| formula | case | functional | remark | reaction energy E<sub>r</sub> for occupying the vacant O site from ½N<sub>2</sub> (charge state going from 0 to -1, electron chemical potential at the CBM, negative if downhill) [eV] | reaction energy E<sub>r</sub> for occupying the vacant O site from ½N<sub>2</sub> (charge state going from +2 to -1, electron chemical potential at the CBM, negative if downhill) [eV] |
|---|---|---|---|---|---|
| single N-for-O substitution in an amorphous InGaZnO<sub>4</sub> model obtained by cooling at 270 K ps⁻¹ | at an O site originally bonded to Ga at 1.88 Å, In at 2.08 Å, Zn at 2.28 Å, In at 2.36 Å | DD-PBE0 | a learned potential made the glass; not checked against measurements, and a related check on crystals missed; one site in one model | 0.10 | -1.22 |